With PBE0-D3(BJ)/SMD//B3LYP-D4, we obtain for aqueous-phase rupture of the Ti–O linkage in Ti(OH)3-OTi(OH)3, a cluster mimicking TiO2, by a pair of HF molecules (3 extra explicit H2O, [preassociated etchant] = 1 M, via initial coordination of the entering group to the metal) (remark: this method missed its lab check; includes the metal's uptake of water; the metal may hold too few waters; forms with a further bridge, which can be much lower, were left out) a ΔG(separated reactants → Int3, 25 °C) with the bond unbroken and a new metal-bound group other than H₂O of -61.2 kJ mol⁻¹, a fourth transition-state free energy with respect to infinitely separated reactants (hydrogen transfer, 25 °C) of -25.2 kJ mol⁻¹, a Gibbs energy of the fourth intermediate relative to the separated reactants (with the bond whole and a new group other than water on the metal, 25 °C) of -27.0 kJ/mol, a free-energy difference at 25 °C (fifth transition state, with Ti–O cleavage, minus separated reactants) of -20.4 kJ mol⁻¹ and a relative free energy of the product complex (PC) at 25 °C, with the sum of the isolated reactants set to zero of -34.3 kJ mol⁻¹.

Calculations on Ge–O bond cleavage in Ge(OH)3-OGe(OH)3 (a cluster model of GeO2) by NH3 in aqueous solution (3 extra explicit H2O, [etchant] = 1 M, associative pathway) with ωB97M-V/C-PCM//B3LYP-D4 (remark: this method missed its lab check) yield a G(INT3, adduct) − G(separated reactants) at 25 °C of 30.8 kJ mol⁻¹, a TS4 Gibbs energy ΔG referenced to the separate reactants at 25 °C (Ge–O bond rupture) of 33.5 kJ mol⁻¹ and a relative free energy of the product complex (PC) at 25 °C, with the sum of the isolated reactants set to zero of 11.0 kJ mol⁻¹.

Calculations on Si–O bond cleavage in the silicon oxynitride cluster model Si(OSiH3)2(NH2)-OSiH3 by HF in aqueous solution (3 extra explicit H2O, [etchant] = 1 M, associative pathway) with r2SCAN-D4/SMD//B3LYP-D4 (remark: this method missed its lab check) yield a G(INT3, adduct) − G(separated reactants) at 25 °C of 2.2 kJ mol⁻¹, a free energy of the adduct INT4 relative to the isolated reactants at 25 °C of 2.6 kJ mol⁻¹ and a relative free energy of the product complex (PC) at 25 °C, with the sum of the isolated reactants set to zero of -28.8 kJ mol⁻¹.

With ωB97M-V/C-PCM//B3LYP-D4, we obtain for the aqueous cleavage of the Si-O bond of Si(OSi(OH)3)F2-OSi(OH)3 (a cluster model of SiO2) by F⁻ (3 further explicit waters, etchant at 1 mol/L, associative path) (remark: this method missed its lab check) a G(INT3, adduct) − G(separated reactants) at 25 °C of 28.1 kJ mol⁻¹, a free energy of the adduct INT4 relative to the isolated reactants at 25 °C of 13.8 kJ mol⁻¹, a free energy of intermediate 5 (adduct) at 25 °C with respect to the separated reactants of 15.6 kJ mol⁻¹ and a relative free energy of the product complex (PC) at 25 °C, with the sum of the isolated reactants set to zero of -16.2 kJ mol⁻¹.

Calculations on the Si–N bond-breaking reaction between HF and SiF3-NHSi(OH)3 (silicon nitride in the cluster approximation) under aqueous conditions (3 extra explicit H2O, [etchant] = 1 M, associative pathway) with ωB97M-V/C-PCM//B3LYP-D4 (remark: this method missed its lab check) yield a G(INT3, adduct) − G(separated reactants) at 25 °C of -45.0 kJ mol⁻¹, a TS4 Gibbs energy ΔG referenced to the separate reactants at 25 °C (Si–N bond rupture) of -12.1 kJ mol⁻¹ and a relative free energy of the product complex (PC) at 25 °C, with the sum of the isolated reactants set to zero of -67.0 kJ mol⁻¹.

Calculations on the Ti–N bond-breaking step in wet etching of surface-oxidized titanium nitride by aqueous H2O2 (Ti(OH)3-NH2 cluster, no O–O scission) (3 additional explicit water molecules, 1 M etchant, pathway in which the metal first binds the incoming group) with LC-ωPBE-D3(BJ)/SMD//B3LYP-D4 (remark: this method missed its lab check; includes the metal's uptake of water; the metal may hold too few waters) yield a ΔG(separated reactants → Int3, 25 °C) with the bond unbroken and a new metal-bound group other than H₂O of -48.3 kJ mol⁻¹, a TS4 Gibbs energy ΔG referenced to the separate reactants at 25 °C (Ti–N bond rupture) of 4.9 kJ mol⁻¹ and a relative free energy of the product complex (PC) at 25 °C, with the sum of the isolated reactants set to zero of -39.4 kJ mol⁻¹.

Calculations on the aqueous cleavage of the Si-N bond of Si(NH2)2F-NHSiH3 (a cluster model of silicon nitride) by HF (4 further explicit waters, etchant at 1 mol/L, associative path) with PBE0-D3(BJ)/SMD//B3LYP-D4 (remark: this method missed its lab check) yield a G(INT3, adduct) − G(separated reactants) at 25 °C of -69.9 kJ mol⁻¹, a free energy of the adduct INT4 relative to the isolated reactants at 25 °C of -35.5 kJ mol⁻¹, a free energy of intermediate 5 (adduct) at 25 °C with respect to the separated reactants of -39.0 kJ mol⁻¹, a G(TS6, Si-N breaking) − G(separated reactants) at 25 °C of -28.4 kJ mol⁻¹ and a relative free energy of the product complex (PC) at 25 °C, with the sum of the isolated reactants set to zero of -70.3 kJ mol⁻¹.

Calculations on the Si–N bond-breaking reaction between H3PO4 and Si(NH2)2F-NHSiH3 (silicon nitride in the cluster approximation) under aqueous conditions (2 extra explicit H2O, [etchant] = 1 M, associative pathway) with ωB97M-V/C-PCM//B3LYP-D4 (remark: this method missed its lab check) yield a G(INT3, adduct) − G(separated reactants) at 25 °C of -55.1 kJ mol⁻¹, a free energy of the adduct INT4 relative to the isolated reactants at 25 °C of -57.1 kJ mol⁻¹, a free energy of intermediate 5 (adduct) at 25 °C with respect to the separated reactants of -72.9 kJ mol⁻¹, a G(TS6, Si-N breaking) − G(separated reactants) at 25 °C of -63.3 kJ mol⁻¹ and a relative free energy of the product complex (PC) at 25 °C, with the sum of the isolated reactants set to zero of -79.8 kJ mol⁻¹.

With r2SCAN-D4/SMD//B3LYP-D4, we obtain for the aqueous cleavage of the Si-N bond of Si(NH2)(OH)2-NHSiH3 (a cluster model of silicon nitride) by water (helped by H3PO4) (3 further explicit waters, etchant at 1 mol/L, associative path) (remark: this method missed its lab check) a G(INT3, adduct) − G(separated reactants) at 25 °C of -32.3 kJ mol⁻¹, a TS4 Gibbs energy ΔG referenced to the separate reactants at 25 °C (Si–N bond rupture) of -16.4 kJ mol⁻¹ and a relative free energy of the product complex (PC) at 25 °C, with the sum of the isolated reactants set to zero of -59.7 kJ mol⁻¹.

Calculations on HF2⁻-mediated Si–Ge bond scission in the SiGe model cluster SiH(GeH3)(OH)-GeH3 in water (3 extra explicit H2O, [etchant] = 1 M, associative pathway) with PBE0-D3(BJ)/SMD//B3LYP-D4 (remark: this method missed its lab check) yield a G_rel of intermediate 3 (bond cleaved, new substituent on the central atom, 25 °C, zero at isolated reactants) of 43.5 kJ mol⁻¹ and a relative free energy of the product complex (PC) at 25 °C, with the sum of the isolated reactants set to zero of -62.8 kJ mol⁻¹.

Calculations on the neutral hydrolysis of the Si-O bond in the silicon oxynitride cluster model SiF3-OSi(NH2)3 in water (extra explicit H2O: 3, medium: pure water, mechanism: associative) with ωB97M-V/C-PCM//B3LYP-D4 (remark: this method missed its lab check) yield a G(INT3, adduct) − G(separated reactants) at 25 °C of 26.9 kJ mol⁻¹, a TS4 Gibbs energy ΔG referenced to the separate reactants at 25 °C (Si–O bond rupture) of 29.4 kJ mol⁻¹ and a relative free energy of the product complex (PC) at 25 °C, with the sum of the isolated reactants set to zero of -19.8 kJ mol⁻¹.

Calculations on NH3-assisted hydrolysis of the Si–N bond in the silicon nitride cluster model Si(NHSiH3)2(OH)-NHSiH3 in aqueous solution (3 extra explicit H2O, [etchant] = 1 M, associative pathway) with LC-ωPBE-D3(BJ)/SMD//B3LYP-D4 (remark: this method missed its lab check) yield a G(INT3, adduct) − G(separated reactants) at 25 °C of 40.2 kJ mol⁻¹ and a relative free energy of the product complex (PC) at 25 °C, with the sum of the isolated reactants set to zero of -8.9 kJ mol⁻¹.

With ωB97M-V/SMD//B3LYP-D4, we obtain for the aqueous cleavage of the Si-N bond of Si(NH2)2-NH in the ring Si(NH2)2NH(SiH2NH)2 (a cluster model of silicon nitride) by acid hydrolysis with H3O⁺ (3 further explicit waters, etchant at 1 mol/L, associative path) (remark: this method missed its lab check) a G(INT3, adduct) − G(separated reactants) at 25 °C of -54.8 kJ mol⁻¹, a free energy of the adduct INT4 relative to the isolated reactants at 25 °C of 14.1 kJ mol⁻¹, a free energy of intermediate 5 (adduct) at 25 °C with respect to the separated reactants of -10.0 kJ mol⁻¹, a G(TS6, Si-N breaking) − G(separated reactants) at 25 °C of -5.5 kJ mol⁻¹ and a relative free energy of the product complex (PC) at 25 °C, with the sum of the isolated reactants set to zero of -109.5 kJ mol⁻¹.

With LC-ωPBE-D3(BJ)/SMD//B3LYP-D4, we obtain for F⁻-induced Si–O bond scission of Si(OH)F2-OH in water (3 extra explicit H2O, [etchant] = 1 M, associative pathway) (remark: this method missed its lab check) a G(INT3, adduct) − G(separated reactants) at 25 °C of 28.6 kJ mol⁻¹ and a TS4 Gibbs energy ΔG referenced to the separate reactants at 25 °C (Si–O bond rupture) of 33.3 kJ mol⁻¹.

With PBE0-D3(BJ)/SMD//B3LYP-D4, we obtain for Ge-N cleavage by aqueous OH⁻ etchant on surface-oxidized Ge nitride (surface cluster model Ge(OH)3-NH2) (3 extra explicit H2O, [etchant] = 1 M, associative pathway) (remark: this method missed its lab check) a G(INT3, adduct) − G(separated reactants) at 25 °C of -12.4 kJ mol⁻¹, a TS4 Gibbs energy ΔG referenced to the separate reactants at 25 °C (Ge–N bond rupture) of -7.2 kJ mol⁻¹ and a relative free energy of the product complex (PC) at 25 °C, with the sum of the isolated reactants set to zero of -28.5 kJ mol⁻¹.

With ωB97M-V/SMD//B3LYP-D4, we obtain for the Si–N bond-breaking reaction between NH3 and Si(NHSiH3)2F-NHSiH3 (silicon nitride in the cluster approximation) under aqueous conditions (3 extra explicit H2O, [etchant] = 1 M, associative pathway) (remark: this method missed its lab check) a G(INT3, adduct) − G(separated reactants) at 25 °C of 52.1 kJ mol⁻¹, a TS4 Gibbs energy ΔG referenced to the separate reactants at 25 °C (Si–N bond rupture) of 63.9 kJ mol⁻¹ and a relative free energy of the product complex (PC) at 25 °C, with the sum of the isolated reactants set to zero of 1.7 kJ mol⁻¹.